Calculated properties

Formula  Space group  System  Functional  Free-carrier plasma energy [eV]
SnNa5  No. 216  -  r2SCAN, from the optical spectrum  3.89
KHfSeS  P21/m  -  r2SCAN+rVV10, from the optical spectrum  3.29
WTlO3  No. 221  wavelength: 633, thickness: 200  PBEsol, from the optical spectrum  5.15
Sn2Sb12P7  No. 147  wavelength: 633, thickness: 10  PBEsol, from the optical spectrum  4.49
SrIn  Pm-3m  wavelength: 532, thickness: 10  PBEsol, from the optical spectrum  5.41
Cu2Li2NaS3  No. 166  -  r2SCAN, from the optical spectrum  2.48
KLi2Ni2N2  Cmmm  -  r2SCAN+rVV10, from the optical spectrum  4.83
In3CdBa  No. 119  -  r2SCAN, from the optical spectrum  4.24